Simulation summary

According to harmonic transition-state theory on r²SCAN+rVV10//rev-vdW-DF2, the dissociative step H2* → 2 H* on the Ru(0001) slab precovered to 3.1 Me-amd nm⁻² (1.59 nm² cell, Me-amd: N,N'-dimethylacetamidinate) (remark: the same calculation in rev-vdW-DF2 missed its lab check on clean surfaces' barriers; an adsorbed state may be short-lived; no saddle was found on the path) has a log10(kf/s⁻¹) at 200 °C of 13.0, a log10(kf/s⁻¹) at 300 °C of 13.1 and a log10(kf/s⁻¹) at 400 °C of 13.1.
At the harmonic transition-state theory on r²SCAN+rVV10//rev-vdW-DF2 level, the reaction CH3CH2OH* → CH3CHOH* + H* on Rh(111) precovered with 3.0 PF3 per nm² (1.01 nm² cell) (remark: the same calculation in rev-vdW-DF2 missed its lab check on clean surfaces' barriers; the slab's lower magnetic state isn't used) shows a log10(kf/s⁻¹) at 200 °C of 7.6, a log10(kf/s⁻¹) at 300 °C of 8.5, a log10(kf/s⁻¹) at 400 °C of 9.2 and a common logarithm of the rate constant of the back reaction in s⁻¹ per site, at 300 °C and unit coverages of 5.8.
According to harmonic transition-state theory on optB88-vdW//rev-vdW-DF2, MoF6* → MoF5* + F* on Mo(321) precovered with 10.8 F/nm² (surface cell area 1.11 nm²) (remark: the same calculation in rev-vdW-DF2 missed its lab check on clean surfaces' barriers; it may split as it lands; may be too fast, as any rise to the separated fragments isn't counted) has a log10(kf/s⁻¹) at 200 °C of 9.8, a log10(kf/s⁻¹) at 300 °C of 10.2 and a log10(kf/s⁻¹) at 400 °C of 10.5.
According to harmonic transition-state theory on rev-vdW-DF2, the elementary step HCOOH* → HCOO* + H* on EtCp-covered Ir(211) (1.6 EtCp nm⁻²) (surface cell area 1.82 nm²) (remark: this method missed its lab check on clean surfaces' barriers) has a log10(kf/s⁻¹) at 200 °C of 13.0, a log10(kf/s⁻¹) at 300 °C of 13.1, a log10(kf/s⁻¹) at 400 °C of 13.1 and a common logarithm of the rate constant of the back reaction in s⁻¹ per site, at 300 °C and unit coverages of 2.3.